First-principles data

Formula & Functional & Result \\
\hline
In2Se3-tet on HfNBr & r2SCAN+rVV10 with HSE06 band edges & CBM of In$_{2}$Se$_{3}$-tet relative to HfNBr 0.0371 eV \\
WTeSe on PdSe2 & r2SCAN+rVV10 with HSE06 band edges & CBM of WTeSe relative to PdSe$_{2}$ -0.243 eV \\
tin diselenide/PtTeSe heterobilayer & r2SCAN+rVV10 with HSE06 band edges & CBM of SnSe$_{2}$ relative to PtTeSe -0.559 eV \\
tungsten diselenide/W$_{0.75}$Mo$_{0.25}$Te$_{2}$ heterobilayer & r2SCAN+rVV10 with HSE06 band edges & CBM of WSe2 relative to W0.75Mo0.25Te2 0.126 eV \\
PtSeTe/W$_{0.75}$Mo$_{0.25}$S$_{2}$ heterobilayer & r2SCAN+rVV10 with HSE06 band edges & CBM of PtSeTe relative to W0.75Mo0.25S2 0.146 eV \\
MoSSe on MoSe2 & r2SCAN+rVV10 with HSE06 band edges & CBM of MoSSe relative to MoSe$_{2}$ 0.175 eV \\
molybdenum disulfide/WSSe heterobilayer & r2SCAN+rVV10 with HSE06 band edges & CBM of MoS$_{2}$ relative to WSSe -0.809 eV \\
In2Se3-oct/tungsten sulfoselenide heterobilayer & r2SCAN+rVV10 with HSE06 band edges & CBM of In$_{2}$Se$_{3}$-oct relative to WSeS -1.27 eV \\